r²SCAN+rVV10 gives Pb5S2I6 in C2/m a K_0 of 22 GPa.
DFT-r2SCAN gives Sr5Mg4Ga in P4/mmm a K_0 of 23 GPa.
DFT-r2SCAN gives MgZr2Ag in P4mm a K_0 of 78 GPa.
r²SCAN+rVV10 predicts that BaCaS2 in R-3m has a K_0 of 53 GPa.
DFT-r2SCAN predicts that Ca2AuP in Fm-3m has a K_0 of 59 GPa.
r²SCAN+rVV10 gives C16H13N3S in P-1 a K_0 of 13 GPa.
DFT-r2SCAN predicts that TiVB4 in Immm has a K_0 of 277 GPa.
DFT-r2SCAN predicts that NiPt3 in C2/m has a K_0 of 244 GPa.
r²SCAN+U+rVV10 gives CoPO3F·3H2O in P-1 a K_0 of 46 GPa.
DFT-r2SCAN gives Pr5GeSi2 in I4/mcm a K_0 of 58 GPa.
DFT-r2SCAN predicts that SrNi2Ge2 in I4/mmm has a K_0 of 71 GPa.
DFT-r2SCAN gives La2MgMnSe5 in Cmc21 a K_0 of 62 GPa.
DFT-r2SCAN gives LaRuIrGe2 in I-4m2 a K_0 of 135 GPa.
DFT-r2SCAN predicts that RbNa2Si17 in Fd-3m has a K_0 of 82 GPa.
DFT-r2SCAN gives ZrSi2 in Fddd a K_0 of 133 GPa.
DFT-r2SCAN predicts that BaMg5Ga2 in Immm has a K_0 of 39 GPa.
DFT-r2SCAN predicts that Sr2Ru7O18 in P-1 has a K_0 of 129 GPa.
DFT-r2SCAN predicts that FeCuZn2 in P4/mmm has a K_0 of 133 GPa.
DFT-r2SCAN predicts that V2Ru3Zn in P4/mmm has a K_0 of 240 GPa.
DFT-r2SCAN predicts that NiPd4In in C2/m has a K_0 of 164 GPa.
DFT-r2SCAN gives Sc3NiSi3 in C2/m a K_0 of 119 GPa.
DFT-r2SCAN predicts that Mo3Al2GeSi3 in C2 has a K_0 of 194 GPa.
DFT-r2SCAN gives Sc6Ga2CN in Fm-3m a K_0 of 113 GPa.
r²SCAN+U gives Ni(O2)F in C2221 a K_0 of 94 GPa.
DFT-r2SCAN predicts that ScTi5N6 in C2/m has a K_0 of 281 GPa.
r²SCAN+U gives FeW3(PO4)6 in P1 a K_0 of 60 GPa.
r²SCAN+rVV10 predicts that BaBSe3 in C2/m has a K_0 of 24 GPa.
DFT-r2SCAN gives CaRu2C2 in I4/mmm a K_0 of 117 GPa.
DFT-r2SCAN predicts that PrMn2Si2 in I4/mmm has a K_0 of 90 GPa.
DFT-r2SCAN predicts that PtAu5Zn6 in Immm has a K_0 of 140 GPa.
r²SCAN+rVV10 gives As5Se8 in F-43m a K_0 of 38 GPa.
DFT-r2SCAN predicts that YSc2GeC in P4/mmm has a K_0 of 102 GPa.